the cleavage of the Si–Ge bond by HF in water for the Si(GeH3)(SiH3)(OH)-GeH3 cluster model of SiGe (plus 3 explicit H2O, etchant conc. 1 M, proceeding associatively) was studied in B3LYP-D4/C-PCM (remark: this method missed its lab check; ωB97M-V's barriers for Ge and SiGe are far above those from measured etch rates), where its Gibbs energy rise at 25 °C (between the two points that set ωB97M-V's barrier) equals 85.9 kJ/mol.
Within r2SCAN with half a core hole, an O atom (neighbours Ga at 1.91 Å (which has 4 O), Ga at 1.92 Å (4 O), Zn at 1.98 Å (4 O), Zn at 2.25 Å (4 O)) in amorphous Ga-Zn mixed oxide with a molar Ga-to-Zn ratio of 1:1 (defect-free quenched configuration #2, spectral broadening 1 eV, measured ZnO peak used as the energy calibration standard) (remark: such values missed their lab check; a learned potential made the glass) is found to have an onset of the O K-edge absorption (where the cross-section reaches 0.25 Mb) of 533.09 eV, a centroid of the O K-edge absorption (over 528 to 548 eV) of 539.02 eV, a peak energy of the O K-edge absorption (1st of 3 peaks) of 536.6 eV, a peak energy of the O K-edge absorption (2nd of 3 peaks) of 542.1 eV and a peak energy of the O K-edge absorption (3rd of 3 peaks) of 546.9 eV.
A C atom (bonded to 3 H and N, and to Hf of the surface) of intact adsorbed ZrCp(NMe2)3 on bare monoclinic HfO2(-111) (coverage 0.76 per nm²) was studied in r2SCAN+rVV10, where its shortest bond length C-H equals 1.09 Å, its longest bond length C-H equals 1.11 Å, its bond length C-N equals 1.46 Å, its bond length C-Hf (to the surface) equals 2.81 Å and its height above the adsorbate-free surface's top heavy atom equals 1.1 Å.
Strontium on the aluminum site in Al2 As1 Sb1 (space group P-4m2, No. 115) (alloy with ordered site occupancies) was studied in DD-RSH-CAM (remark: this method missed its lab check on levels), where its zero phonon line (electron capture at charge 0) equals 0.94 eV.